{"compound": "cubic K2Ba2(O2)3", "space_group": "I2_13", "method": "r2SCAN meta-GGA", "magnetization M [μ_B/atom]": 0.00}
{"compound": "Ca3MgSnTe5", "space_group": "R-3m", "method": "r2SCAN+rVV10", "magnetization M [μ_B/atom]": 0.00}
{"compound": "YAcGaN3", "space_group": "C2/c", "method": "r2SCAN+rVV10", "magnetization M [μ_B/atom]": 0.00}
{"compound": "cubic Sc2Ti2O7", "space_group": "Fd-3m", "method": "r2SCAN meta-GGA", "magnetization M [μ_B/atom]": 0.00}
{"compound": "orthorhombic Co3Mn2O8", "space_group": "Imm2", "method": "r2SCAN+U", "magnetization M [μ_B/atom]": 0.23}
{"compound": "monoclinic Mg6NbSb2N9", "space_group": "C2/m", "method": "r2SCAN+rVV10", "magnetization M [μ_B/atom]": 0.00}
{"compound": "rhombohedral SrCu9Al4", "space_group": "R-3m", "method": "r2SCAN meta-GGA", "magnetization M [μ_B/atom]": 0.00}
{"compound": "CrCo6IrAs24", "space_group": "P-1", "method": "r2SCAN meta-GGA", "remark": "the magnetic order is undecided", "magnetization M [μ_B/atom]": 0.00}